{"compound": "Mn₂CoGe", "space_group": "Imm2", "method": "r2SCAN", "mean on site force constant (Mn) [N/m]": 129, "mean on site force constant (Co) [N/m]": 109, "mean on site force constant (Ge) [N/m]": 125}
{"compound": "In₂F₃", "space_group": "C2/m", "method": "r2SCAN", "mean on site force constant (In) [N/m]": 123, "mean on site force constant (F) [N/m]": 72}